ZrCl, freestanding sheet
functional: PET-OMAD-S (machine-learned potential)
remark: without LO-TO splitting
top optical phonon: 299 cm-1

orthorhombic Sn2GePb (I212121)
functional: PET-OMat-S (machine-learned potential)
volume: 35.1 Å³/atom

ZrWTe8 (P422)
functional: SCAN
density of states within about 0.2 eV of the Fermi level: 0.260 states/eV per atom

cubic Si3P4 (I-43d)
functional: DFT-PBEsol
remark: doubtful: it includes the strain energy of another functional's geometry
energy of formation: 0.03 eV/atom

rhombohedral MnCoO3 (R-3)
functional: DFT-r2SCAN
largest spin moment on one atom: 2.982 μB

tetragonal PbHfO3 (I4/m), +3% equibiaxial strain in (001)
functional: MACE-MPA-0 (machine-learned potential)
energy relative to the unstrained cell: 5.832 meV/atom
mean in-plane stress, positive in tension: 1.561 GPa

TiO2 (anatase), +1.2% equibiaxial strain in (001)
functional: DFT-PBE
mean electron mass: 0.60 m_e
lab value: unstrained TiO2 (anatase, I41/amd): electron mass 1 m_e (single crystal)

alpha-Zr (P63/mmc), -1.5% equibiaxial strain in (10-10)
functional: PW91+SOC
remark: doubtful
mean Fermi velocity: 2.872 10⁵ m/s

SrHfTe6, freestanding sheet, ε_biax = +2% in plane
functional: DFT-PBE
density of states within about 0.2 eV of the Fermi level: 0.418 states/eV per atom

trigonal SnSi5C6 (P3m1), under an applied pressure of 3 GPa
functional: DFT-PBEsol
hole mass (harmonic mean over directions): 0.614 m_e

trigonal HfTiVN3 (P3m1)
functional: PET-MAD-S 1.6 (machine-learned potential)
shear modulus (Hill average): 144.0 GPa
Young's modulus (Hill average): 360.9 GPa
elastic constant C11: 415.8 GPa
elastic constant C12: 140.3 GPa
elastic constant C13: 166.5 GPa
elastic constant C33: 411.9 GPa

GeScSbTe4 (R3m), -0.8% biaxial strain in the (0001) plane
functional: DFT (LDA)
energy relative to the unstrained cell: 0.990 meV/atom
mean in-plane stress, positive in tension: -0.641 GPa